Computed values

monoclinic Ba<sub>2</sub>LaNbO<sub>6</sub> in No. 12, uniaxial strain ε = -1.5% along [010]; HSE06; a-axis lattice constant: 10.52 Å; b-axis lattice constant: 5.984 Å; unit-cell edge length c: 6.180 Å; ρ<sub>calc</sub>: 6.286 g/cc; mean nearest-neighbour (NN) spacing: 2.172 Å; shortest Nb–X distance (X in the first shell): 1.989 Å
monoclinic Zr<sub>2</sub>Hf<sub>2</sub>S<sub>7</sub>Se in No. 8, under 4 GPa; HSE06; a-axis lattice constant: 12.39 Å; b-axis lattice constant: 7.241 Å; unit-cell edge length c: 7.143 Å; ρ<sub>calc</sub>: 5.321 g/cc; mean nearest-neighbour (NN) spacing: 2.529 Å; shortest Hf–X distance (X in the first shell): 2.509 Å
SiC in P3m1, -2% biaxial strain in the (11-20) plane; PBEsol; a-axis lattice constant: 3.039 Å; unit-cell edge length c: 12.34 Å; ρ<sub>calc</sub>: 3.328 g/cc; mean nearest-neighbour (NN) spacing: 1.858 Å; shortest Si–X distance (X in the first shell): 1.856 Å; maximum distance from Si to its first-shell neighbors: 1.875 Å; vs experiment: unstrained SiC (mixed 4H and 6H, P63mc): density = 3.21 g/cm³ (ceramic, sintered with 1.5 wt% C added, about 0.6 wt% O in powder)
trigonal TiMo<sub>2</sub>S<sub>2</sub>Se<sub>4</sub> in No. 156, under 0.5 GPa; r2SCAN+rVV10; a-axis lattice constant: 3.349 Å; unit-cell edge length c: 18.30 Å; ρ<sub>calc</sub>: 5.793 g/cc; mean nearest-neighbour (NN) spacing: 2.483 Å; average distance from the Mo site to its 6 nearest neighbors: 2.519 Å
tetragonal K<sub>2</sub>MgCl<sub>2</sub>I<sub>2</sub> in No. 139, under 1.5 GPa; HSE06; a-axis lattice constant: 4.954 Å; unit-cell edge length c: 17.34 Å; ρ<sub>calc</sub>: 3.333 g/cc; mean nearest-neighbour (NN) spacing: 2.849 Å
monoclinic Li<sub>2</sub>AgAsSeS<sub>3</sub> in No. 8, -1.2% (100) biaxial strain; HSE06; a-axis lattice constant: 8.154 Å; b-axis lattice constant: 7.985 Å; unit-cell edge length c: 6.557 Å; ρ<sub>calc</sub>: 3.608 g/cc; mean nearest-neighbour (NN) spacing: 2.295 Å; shortest Ag–X distance (X in the first shell): 2.587 Å
trigonal Na<sub>2</sub>ThSb<sub>2</sub> in No. 164; HSE06; a-axis lattice constant: 4.755 Å; unit-cell edge length c: 8.054 Å; ρ<sub>calc</sub>: 5.492 g/cc; mean nearest-neighbour (NN) spacing: 3.098 Å; shortest Na–X distance (X in the first shell): 3.068 Å; maximum distance from Na to its first-shell neighbors: 3.368 Å
orthorhombic TaPt<sub>2</sub>Pd in No. 59; r2SCAN; a-axis lattice constant: 4.577 Å; b-axis lattice constant: 5.560 Å; unit-cell edge length c: 4.869 Å; ρ<sub>calc</sub>: 18.16 g/cc; mean nearest-neighbour (NN) spacing: 2.768 Å